- hydroxylated hexagonal (wurtzite) ZnO(10-10) with terminal OH at 3.0, bridging OH at 3.0 and H2O at 3.0 per nm², Mo atom (in F6Mo; bonded to 6 F, and to O of the surface) of reacted MoF6 (turned into F6MoO (with O from the slab, on Zn)), adsorbed at an areal density of 0.75/nm²: r2SCAN+rVV10 (remark: other products may be lower) length of the shortest molybdenum–fluorine bond 1.86 Å, d_max(Mo–F) 2.13 Å, adsorbate–surface Mo–O bond length 1.68 Å, height z (z = 0 at the top heavy atom of the adsorbate-free surface) 1.6 Å
- hydroxylated bixbyite In2O3(111), with 3.4 bridging OH per nm², Mo atom (in F5Mo; bonded to 5 F, and to O of the surface) of reacted MoF6 (split into F5MoO (with O from the slab, on In) and F (on In)), coverage 0.56 per nm²: r2SCAN+rVV10 (remark: other products may be lower) length of the shortest molybdenum–fluorine bond 1.85 Å, d_max(Mo–F) 2.12 Å, adsorbate–surface Mo–O bond length 1.66 Å, height z (z = 0 at the top heavy atom of the adsorbate-free surface) 2.1 Å